Computed values

Calculations on a 2D sheet of GaSe with LDA yield a formation enthalpy of -0.52 eV/atom.
With rev-vdW-DF2, we obtain for MoS2Se2Ti (P3m1, trigonal) (4/4 superlattice) a formation enthalpy of -0.99 eV/atom.